Calculated properties

bare molybdenum(110), Mo(C6H6)2 adsorbed on a full inhibitor layer of bis(dimethylamino)dimethylsilane (bound by SiMe2(NMe2)2 → SiC6H17N2* + ½ H2; 2.0 per nm²), 1.54 nm² cell
functional: transition-state theory on optB88-vdW//r2SCAN+rVV10
remark: not checked against measurements; a structure isn't fully relaxed; with estimated vibrations
kB T² d ln k_des/dT for molecular desorption at 250 °C: 0.70 eV
150 °C rate constant for desorption as the intact molecule, as log10(k/s⁻¹): 8.1
250 °C rate constant for desorption as the intact molecule, as log10(k/s⁻¹): 9.7
350 °C rate constant for desorption as the intact molecule, as log10(k/s⁻¹): 10.8

low-density a-InGaZnO₄ model with ρ = 4.75 g·cm⁻³, Zn atom (bonded to 4 O; 2.66 Å from the defect) at interstitial H (charge -1; as H on metal; nearest metals Zn at 1.6 Å, In at 2.5 Å, Zn at 2.7 Å, Zn at 3.0 Å and In at 3.1 Å)
functional: HSE06 on r2SCAN geometries
remark: such values missed their lab check; a learned potential made the glass; usually not the lowest form at this charge; includes a lasting rearrangement of the glass
⁶⁷Zn quadrupole coupling constant (C_Q): -20.1 MHz

a-InGaZnO (In:Ga:Zn = 3:1:2), 17 non-hydroxyl O atoms (those within 4 Å of the defect) at an O vacancy holding two H (charge +2; as one H on metal and a hydroxyl; the missing O was bonded to 2 In and 1 Ga; nearest metals In at 2.1 Å, In at 2.4 Å, Ga at 2.4 Å, Ga at 3.2 Å and Zn at 3.5 Å)
functional: DFT (r2SCAN)
remark: not checked against measurements; a learned potential made the glass; without the cell's charged background, about 0.2 eV higher per unit of positive charge
mean O 1s binding energy shift in the initial-state approximation, relative to the same atoms without the defect: 0.15 eV

nickel monosilicide in Pnma, no. 62, (111) surface, outer planes as cut: Ni/Ni/Si/Ni at depths of 0.0/0.3/1.0/1.2 Å, axes: 5.2 × 3.4 × 5.6 Å
functional: r2SCAN+rVV10//rev-vdW-DF2
remark: not checked against measurements
E_surf (at mid-range chemical potentials): 2.37 J/m2

hydrogenated amorphous silicon carbonitride (SiCN:H) with 39% H (modelled as Si36N22C28H54), reaction Si-C + H2S → Si-SH + H-C of one molecule with one Si-C bond, at one 1.89 Å bond picked for a low transition state and for a low product, with the attacked Si bonded to 1 H, 1 N and 2 C, and the leaving C to 1 H and 3 Si at angles of 90°, 110° and 146° to the bond, at the transition state
functional: r2SCAN+rVV10
remark: the glass is a bond-switching model
Bader effective charge of the Si being attacked: 2.64 e
Bader charge on the leaving C atom: -1.55 e
partial charge (Bader) on the molecule's S: -0.55 e
net Bader charge on the transferring H: 0.17 e

amorphous Si₃N₄ surface with 4.3 NH₂ nm⁻² and 4.3 NH nm⁻², reaction N-H* + AsH3 → N-AsH2* + H2, 1.16 nm² cell, gas at 10 Pa
functional: transition-state theory on HSE06-D3(BJ)//r2SCAN+rVV10
remark: r2SCAN+rVV10 missed its lab check on sticking probabilities; its edge-sharing tetrahedra may be unusually reactive; one patch of a glass that a learned potential made; the saddle covers only part of the step; the slab has a lower form
log10 of the rate constant from the adsorbed state in s⁻¹ at 250 °C: -10.9

(111)-oriented CoSi₂ with a bare surface ending in the atomic planes Si, Co, Si, intact adsorbed SOCl2, coverage 0.91 per nm²
functional: r2SCAN on r2SCAN+rVV10 geometries
remark: at best metastable, as a reacted form is lower
post-adsorption work function φ: 5.64 eV

gaseous Ir(CNMe)⁻, singlet, anion of: (methyl isocyanide)iridium
functional: B2GP-PLYP-D3(BJ)//ωB97X-D3(BJ)
relative electronic energy of the triplet (singlet = 0): 0.97 eV

reaction Rh(acac)* → Rh* + acac* on Al/Rh-terminated RhAl(110), acac: acetylacetonate
functional: harmonic transition-state theory on r2SCAN+rVV10//rev-vdW-DF2
remark: the same calculation in rev-vdW-DF2 missed its lab check on barriers; an earlier saddle may be higher
200 °C forward rate constant, log10(k/s⁻¹): 0.8
300 °C forward rate constant, log10(k/s⁻¹): 3.1
400 °C forward rate constant, log10(k/s⁻¹): 4.7
log10 of the reverse rate coefficient in s⁻¹ per surface site at 300 °C, for unit coverages of the reacting species: 6.7

bare AlN(10-10) surface, C atom (in C4H12NSi; bonded to 3 H and Si; one of 2 alike) of reacted SiMe2(NMe2)2 (split into C4H12NSi (on Al and N) and C2H6N (on Al)), coverage 1.08 per nm²
functional: PBEsol ΔSCF on r2SCAN+rVV10 geometries
remark: not checked against measurements; other products may be lower
C 1s XPS chemical shift vs. C bonded to 3 H and one Si in gas-phase BDMADMS: -0.58 eV

0.25 ML O(hcp)/Ru(0001)-(2×2), O atom (bonded to Mo, and to 2 Ru of the surface) of intact adsorbed MoO2Cl2, coverage 0.99 per nm²
functional: r2SCAN on r2SCAN+rVV10 geometries
remark: at best metastable, as a reacted form is lower
O Bader charge (ground state): -0.97 e
Bader charge on core-ionised O, counting the hole's positive charge: -0.70 e
number of electrons gained by the adsorbate on core-hole formation from Bader analysis, which overestimates the charge transfer: 0.77

cubic TaN(100) + 7.8 Cl/nm² (adsorbed on the bare surface), reaction HCl(g) → Cl(surface) + 1/2 H2(g), 0.77 nm² cell
functional: RPBE//r2SCAN+rVV10
remark: not checked against measurements; r2SCAN+rVV10's magnetism here may be an artefact; the starting surface has a lower form
average ΔE of reaction over the coverage range from zero to the present coverage: -1.17 eV

carbon adatom layer on (010)-oriented ScSi with Sc/Si surface termination (axes chosen so that c < a < b), 1.16 nm² cell
functional: RPBE//rev-vdW-DF2
remark: not checked against measurements; the surface itself rearranges; lies above a mixture of thinner and denser layers in rev-vdW-DF2
ΔEf per adsorbate at 6.9 nm^-2 vs. CH₄(g) and H₂(g), mean: 2.52 eV
ΔEf per adsorbate at 8.6 nm^-2 vs. CH₄(g) and H₂(g), mean: 2.45 eV

electron-induced loss of a singly charged fluorine cation from gas-phase AlFCl₂ leaving neutral AlCl₂ and 2 free electrons
functional: PBE0-D3(BJ)//ωB97X-D3(BJ)
remark: not checked against measurements
0 K thermochemical limit for the reaction: 23.75 eV

gas-phase dissociative electron attachment e⁻ + EtC≡CEt → CH3CHCCCH2CH3⁻ + H, parent molecule: 3-hexyne
functional: CCSD(T)//ωB97X-D3(BJ)
remark: not checked against measurements
0 K thermochemical limit for the reaction: 3.11 eV

a-Si:H supercell of composition H₁₂Si₁₀₈ (hydrogen atomic fraction 10%), one H2O molecule, at one cell's bottleneck, in a ring of 16 Si atoms, centred 1.42 Å from the nearest atom of the undisturbed glass, closest contact H to H 1.39 Å
functional: r2SCAN+rVV10
remark: a learned potential made the glass; for the intact gas, which may also react with the glass; one of the path's saddles is unconfirmed, so the barrier may be too low
length of the activated jump: 5.7 Å
maximum net displacement of a glass atom in the jump over the barrier: 0.3 Å
barrier height of that single hop above the higher of its two minima, at coarser numerical settings: 1.20 eV
hopping barrier for that one jump from its deeper minimum, using coarser settings: 1.25 eV

gas-phase dissociative ionization e⁻ + MoCl(OEt) → Mo(OEt)⁺ + Cl + 2 e⁻
functional: PBE0-D3(BJ)//ωB97X-D3(BJ)
remark: not checked against measurements
0 K thermochemical limit for the reaction: 11.35 eV

gaseous Ta(SiH2CH3)(CH3)2Cl2
functional: ωB97X-D3(BJ)
net dipole moment: 1.54 D

scandium trialuminide in Pm-3m, no. 221, 0.2 at.% excess Al
functional: RPBE + transition-state theory with r2SCAN vibrations
remark: the same calculation in r2SCAN missed its lab check on diffusion in compounds; a lower path may exist
diffusion activation energy Q at 300 °C for net transport of entire formula units (not tracer diffusion): 3.15 eV
base-10 logarithm of the diffusion coefficient for net transport of the compound as whole formula units, non-tracer, in cm²/s, at 100 °C: -42.9
base-10 logarithm of the diffusion coefficient for net transport of the compound as whole formula units, non-tracer, in cm²/s, at 300 °C: -28.0
base-10 logarithm of the diffusion coefficient for net transport of the compound as whole formula units, non-tracer, in cm²/s, at 400 °C: -23.9

Si(110), with one H on each top Si atom, after adsorbing 3.2 HF per nm², 1.25 nm² cell
functional: RPBE//r2SCAN+rVV10
remark: a rebuilt layer, which a real surface needn't reach; r2SCAN+rVV10 missed its lab check on level shifts
vacuum-level shift ΔE_vac from the unmodified surface, with the slab-interior potential as reference: 0.38 eV

the gas-phase dissociative ionization e⁻ + AlBr3(NCMe) → AlBr3⁺ + MeCN + 2 e⁻, NCMe: acetonitrile
functional: ωB97M-V//ωB97X-D3(BJ)
remark: not checked against measurements
0 K thermochemical limit for the reaction: 11.61 eV

α-cristobalite SiO₂(101) slab bearing 4.9 single silanols (≡Si-OH) per square nanometer of surface, gain peak (mostly the skeletal bend at C bonded to three C and N) in the infrared difference spectrum (after less before, reacting groups only, field normal to the surface, 20 cm-1 line width) of the step O-H* + Mo(NtBu)2(NMe2)2 → O-Mo(NtBu)2(NMe2)* + HNMe2, 1.6 nm² cell
functional: r2SCAN+rVV10
remark: not checked against measurements; the product may have lower forms
gain in integrated IR intensity per cell, taken as that of one line of matching height: 16 km/mol

gas-phase reaction Ru(CO)4 → Ru(CO)3 + CO
functional: rev-vdW-DF2//PBE0-D3(BJ)
remark: not checked against measurements
molar enthalpy of reaction at 298 K: 180.9 kJ mol⁻¹

cleavage of the Ge–O bond by aqueous F⁻ in the Ge(OH)F₂-OGe(OH)₃ cluster model of GeO₂, 3 further explicit waters, etchant at 1 mol/L, associative path
functional: ωB97M-V/SMD//B3LYP-D4
remark: this method missed its lab check
ΔEel(separated reactants → reactant complex): -81.6 kJ mol⁻¹
electronic energy of TS1 (Ge–F bond formation) relative to the isolated reactants: -73.6 kJ mol⁻¹
relative electronic energy of the first intermediate (adduct, separated reactants = 0): -133.8 kJ mol⁻¹
TS2 electronic energy referenced to the free reactants (Ge-O bond-forming step): -114.7 kJ mol⁻¹
E_elec rel. to isolated reactants (2nd intermediate, adduct): -135.1 kJ mol⁻¹
E(TS3) − E(separated reactants) for the step with 3 H transfers: -97.2 kJ mol⁻¹

amorphous InZnO_x (In/Zn = 1/2), O atom (bonded to 2 In and 2 Zn; 3.21 Å from the defect) (the lower in coupling of 2 such) at an O vacancy holding one H (charge -1; as H on metal; the missing O was bonded to 4 In; nearest metals In at 1.9 Å, In at 2.2 Å, In at 2.3 Å, In at 2.7 Å and Zn at 2.9 Å)
functional: DFT (r2SCAN)
remark: such values missed their lab check; a learned potential made the glass; it may ionize in a larger cell; metals trap two of the electrons, and in HSE06 such forms are almost never as stable as charge +1; the sign means little, as η is near 1
¹⁷O NMR quadrupolar coupling parameter C_Q: -1.58 MHz
electric-field-gradient (EFG) asymmetry η: 0.90

β-gallium(III) oxide in C2/m, no. 12, As_O, threefold (two tetrahedral Ga neighbors) O site, charge -1, As relaxed off the site, no free-carrier scattering, averaged over directions
functional: HSE06 (partly with r2SCAN force constants) + T-matrix and Boltzmann transport
remark: the same calculation in r2SCAN missed its lab check on dopants that give free carriers; the defect's scattering is probably a little low
defect density required to reduce the lattice thermal conductivity by 10% at 300 K: 2.9e+19 per cm³
defect density required to reduce the lattice thermal conductivity by 50% at 300 K: 4.8e+20 per cm³

CuCl2(001), reaction Cu* + 2 Cl* + 2 CO(g) → Cu vacancy + CuCl2(CO)2(g) at a top Cu atom (originally bonded to 4 Cl), 1.67 nm² cell
functional: r2SCAN+rVV10
remark: not checked against measurements; a lower magnetic state may exist
overall ΔE per removed atom: 2.29 eV

gaseous WFCl3, name: trichlorofluorotungsten
functional: ωB97X-D3(BJ)
Hirshfeld atomic charge of W: 0.58 e
Hirshfeld atomic charge of F: -0.19 e
charge on each chlorine atom by Hirshfeld partitioning: -0.13 e
Hirshfeld atomic spin population of tungsten: 1.51
Hirshfeld atomic spin population of fluorine: 0.08
Hirshfeld spin population per Cl atom: 0.14

La-for-Hf substitution at the (110)-plane 180° ferroelectric domain wall in o-phase (Pca2_1) Hf₀.₅Zr₀.₅O₂, with the tetragonal pattern reversed and the polar layers in register, cations ordered in planes that alternate along c, charge -1, defect at (0.5, 0.5, 0) of the non-polar parent's cell, one defect per 74 Å² of wall, wall moving with oxygen crossing the cation plane
functional: PBEsol on r2SCAN+rVV10 geometries
remark: not checked against measurements; depends on the cell's width
intrinsic domain-wall motion barrier (no defect) for the same wall area: 0.256 eV

a Si dangling bond (backed by three C) with added F near the interface of Al2O3 on 4H-SiC(0001), 0.9 Å into the 4H-SiC from interface 1, the Si face, (0001), of 4H-SiC against Al2O3
functional: HISS
remark: one site in one model; the site was built around H, so may be tight; a lower structure may be missing; not checked against measurements
fluorine binding energy (positive when bound, relative to the free atom) for a charge-conserving reaction at q = 0: 6.69 eV
energy released on capture of an isolated fluorine atom from vacuum (EF − EV = 0 in 4H-SiC): 4.72 eV
F binding energy Eb (free-atom reference, positive if bound, EF at 4H-SiC midgap): 6.56 eV
E_bind(F) (isolated-atom reference, exothermic positive, EF = E_CBM of 4H-SiC): 6.06 eV

gas-phase reaction NbI3 → NbI2 + I
functional: CCSD(T)//PBE0-D3(BJ)
remark: not checked against measurements
bond dissociation enthalpy at 298 K: 282.9 kJ mol⁻¹

bare copper(111), tricarbonyl(2,3-dimethylbutadiene)ruthenium adsorbed on a full inhibitor layer of butylphosphonic acid (bound by BuPO3H2 → PC4H10O3* + ½ H2; 5.4 per nm²), 1.48 nm² cell
functional: r2SCAN+rVV10
shortest H(molecule)–H(inhibitor) distance: 2.20 Å
Δz of the precursor's Ru from the undisturbed layer's top heavy atom, positive above it: 4.0 Å
net Bader charge on the adsorbed molecule: -0.01 e